(0001) face of ruthenium with atomic oxygen adsorbed in one of every four hcp hollows (2×2 periodicity), reaction aniline → C6H7N* (in which its C bonds to the surface's O), 10 Pa gas pressure, 1.01 nm² cell / transition-state theory on rev-vdW-DF2//r2SCAN+rVV10 (remark: this method missed its lab check on sticking probabilities; with estimated vibrations) / log10 of the rate constant of the reaction from the adsorbed state in s⁻¹ (250 °C) 2.6
Ge-Si bond oxidation in an aqueous medium with H2O2 as the oxidizing agent (SiGe represented by a Ge(SiH3)(OH)2-SiH3 cluster), 3 extra explicit H2O, [etchant] = 1 M, multistep oxidation pathway / PBE0-D3(BJ)/SMD//B3LYP-D4 (remark: this method missed its lab check) / Gibbs energy of the reactant complex relative to the separated reactants (25 °C) 13.0 kJ/mol / Gibbs energy of the first transition state relative to the separated reactants (Si-O forms and 2 H transfers, 25 °C) 75.5 kJ/mol / Gibbs energy of the first intermediate relative to the separated reactants (with the bond whole, 25 °C) 79.2 kJ/mol / Gibbs energy of the second transition state relative to the separated reactants (Ge-Si breaks, 25 °C) 79.8 kJ/mol / Gibbs energy of the second intermediate relative to the separated reactants (with the bond broken and nothing in its place, 25 °C) 41.3 kJ/mol / Gibbs energy of the third transition state relative to the separated reactants (Ge-O forms, O-O breaks and 2 H transfers, 25 °C) 72.0 kJ/mol
Al-doped HfO2/SiO2 on Si(001), Si atom (bonded to 4 O at 1.59 to 1.61 Å; 1.4 Å into the amorphous SiO2 from the Si/SiO2 interface at the channel's lower face) in a stack / r2SCAN ΔSCF on HSE06 geometries (remark: atoms' shifts narrowly missed their lab check; one small model of the interface; the frozen core made Si's shifts 12% too large in test molecules; includes this model's interface dipole) / core-level Si 2p binding-energy shift (relative to the mean line inside the Si) 3.55 eV
gaseous HfCp(NMe2), name: (cyclopentadienyl)(dimethylamido)hafnium / binary-encounter-Bethe (BEB) theory on Hartree-Fock orbitals with an ωB97M-V threshold (remark: not checked against measurements; Hartree-Fock's electronic state may differ from DFT's; spin-contaminated) / total electron-impact ionization cross section at 8 eV 1.00 Å² / total electron-impact ionization cross section at 10 eV 2.38 Å² / total electron-impact ionization cross section at 12 eV 4.12 Å² / total electron-impact ionization cross section at 15 eV 6.61 Å² / total electron-impact ionization cross section at 20 eV 11.5 Å² / total electron-impact ionization cross section at 30 eV 18.4 Å²
amorphous InGaZnO4, In atom (bonded to 6 O; 3.93 Å from the defect) at an O vacancy (charge +2; the missing O was bonded to 2 In and 1 Ga; nearest metals In at 2.3 Å, In at 2.5 Å, Ga at 3.0 Å, In at 3.2 Å and Ga at 3.4 Å) / HSE06 on r2SCAN geometries (remark: such values missed their lab check, which had only other elements; a learned potential made the glass) / quadrupole coupling C_Q of ¹¹⁵In 197 MHz
aqueous-phase [Cu(C5H8NO2)(H2O)], T-shaped, singlet, ligand bound by 1 amine N and 1 carboxyl O; ligand, in any protonation state: L-prolinate / ωB97M-V/SMD//B3LYP-D4 with 12 explicit outer waters / total intrinsic atomic orbital charge on the outer waters -0.05 e
adsorbed CF2 on bare Rh(111), intact molecule, surface coverage 1.01 nm^-2 / vdW-DF2 (remark: the same calculation in r2SCAN+rVV10 missed its lab check) / adsorption energy (negative if bound) -2.16 eV
cleavage of the CBr2I–Cl bond in gas-phase CClBr2I / ωB97M-V//ωB97X-D3(BJ) (remark: not checked against measurements) / bond dissociation energy at 0 K 2.92 eV
amorphous SiO2 with 4.1 OH groups/nm², Si atom (in a molecule with no bond to the surface; bonded to 4 O) of intact adsorbed Si(OEt)4, coverage = 0.69/nm2 / r2SCAN on r2SCAN+rVV10 geometries (remark: one small patch, and a learned potential made the glass; the surface is metastable, as it has a lower form) / Bader charge of Si (ground state) 3.19 e / Bader charge of Si (with the core hole, counting its charge) 3.41 e / adsorbate's gain of Bader electrons with the core hole (which overstates the charge transfer) 0.07
one Nb atom on free-standing graphene with a divacancy whose 4 rim atoms each carry one H, at the transition state for passing through / r2SCAN+rVV10 / distance from the sheet's mid-plane 0.05 Å / Bader charge of Nb 1.84 e / Hirshfeld moment of Nb 0.12 μB / net spin moment 1 μB / shortest Nb-H distance 1.75 Å / shortest Nb-C distance 1.98 Å
In-Ga-O in the amorphous phase (In:Ga at. ratio 1:1), O atom (bonded to 2 In and 1 Ga; to 3 In and 1 Ga without the defect; 2.14 Å from the defect) at interstitial H (charge +1; as a hydroxyl; nearest metals In at 2.6 Å, In at 2.7 Å, In at 2.7 Å, In at 3.0 Å and Ga at 3.0 Å) / r2SCAN (remark: not checked against measurements; a learned potential made the glass; includes a lasting rearrangement of the glass; without the cell's charged background, about 0.2 eV higher per unit of positive charge; with the core hole its sign may differ) / initial-state O 1s binding-energy shift (relative to its element's mean in the defect-free film) 0.07 eV / initial-state O 1s binding-energy shift (relative to the same atom without the defect) -0.51 eV
Cl on O's site in amorphous In-Ga-Zn oxide (In:Ga:Zn = 2:1:1), at an O site originally bonded to In at 2.10 Å, In at 2.17 Å, In at 2.19 Å, In at 2.38 Å, Fermi level at the conduction band minimum, against ½Cl2 and ½O2 / DD-PBE0 (remark: a learned potential made the glass; not checked against measurements; one site in one model) / formation energy (charge +1) 2.23 eV / formation energy (charge -1) 1.81 eV